| formula | case | theory | remark | log10 k_fwd (k_fwd in s⁻¹, adsorbed reactant) at 250 °C |
|---|---|---|---|---|
| bare TiN(100) | reaction AlHMe2 → C2H6Al* + H* (by C-H scission, on the surface's metal atoms; AlHMe2 = hydridodimethylaluminium) at a full inhibitor layer of aniline (bound by aniline → C6H6N* + ½ H2; 4.5 per nm²), 1.78 nm² cell, gas at 10 Pa | transition-state theory on rev-vdW-DF2//r2SCAN+rVV10 | not checked against measurements; an unconfirmed saddle; with estimated vibrations | -10.8 |